Computed values

α-cristobalite SiO2(101) surface with 4.9 single silanol groups/nm², reaction O-GaMe2* + AcOH → O-GaMe(OAc)* + CH4 (co-reactant's ligand exchange; following O-H* + GaMe3 → O-GaMe2* + CH4; the grafted Ga is bonded to one O and one OH of the surface), cell area 1.63 nm² by r2SCAN+rVV10 -> zero-point correction to the activation barrier (from the adsorbed state) -0.10 eV, zero-point correction to the transition-state energy (relative to the separated reactants) -0.08 eV, zero-point correction to the reaction energy (from the separated reactants to the separated products) -0.04 eV